First-principles data

At the PET-OMAD-S (machine-learned potential) level, Al$_{8}$P$_{6}$SbAs (R3m) (remark: doubtful: the cell and its end members may not have kept one structure) shows a mixing enthalpy with respect to R3m Al$_{4}$P$_{3}$As and R3m Al$_{4}$P$_{3}$Sb of 0.717 meV atom⁻¹.